Pnma ThS2(001) on I41/a CaWO4(112) was studied in r2SCAN+rVV10, where its work per unit area to separate the interface into two free surfaces equals 1.07 J/m2, its shortest interatomic distance across the interface equals 2.25 Å and its interface dipole potential equals 0.275 eV.
a film of KErS2(0001) on CaF2(111) was studied in r2SCAN+rVV10, where its work per unit area to separate the interface into two free surfaces equals 0.237 J/m2, its shortest interatomic distance across the interface equals 2.88 Å and its interface dipole potential equals -0.414 eV.
a film of CdCN2(01-12) on TiO2(110) (P42/mnm) was studied in r2SCAN+rVV10, where its work per unit area to separate the interface into two free surfaces equals 0.626 J/m2, its shortest interatomic distance across the interface equals 2.01 Å and its interface dipole potential equals -1.00 eV.
Within r2SCAN+rVV10, Fm-3m ThSe(100) on P-3m1 SnS2(0001) (remark: this method failed a lab check: work of separation) is found to have a work per unit area to separate the interface into two free surfaces of 1.96 J/m2.
a film of AlInAs2(100) [zincblende (110)] on CuInSe2(110) was studied in r2SCAN+rVV10, where its work per unit area to separate the interface into two free surfaces equals 1.45 J/m2, its shortest interatomic distance across the interface equals 2.35 Å and its interface dipole potential equals 0.0196 eV.
Within r2SCAN+rVV10, a film of Na(110) on Re(10-10) is found to have a work per unit area to separate the interface into two free surfaces of 1.60 J/m2, a shortest interatomic distance across the interface of 3.05 Å and a work function of Na minus that of Re of -1.92 eV.
a film of Sn(101) on NbB(001), fit 2 was studied in r2SCAN+rVV10, where its work per unit area to separate the interface into two free surfaces equals 2.66 J/m2, its shortest interatomic distance across the interface equals 2.39 Å and its work function of Sn minus that of NbB equals 0.755 eV.
Within r2SCAN+rVV10, a film of GaSe(0001) (P63/mmc) on Si(100), fit 3 is found to have a work per unit area to separate the interface into two free surfaces of 0.225 J/m2, a shortest interatomic distance across the interface of 2.86 Å and an interface dipole potential of -0.554 eV.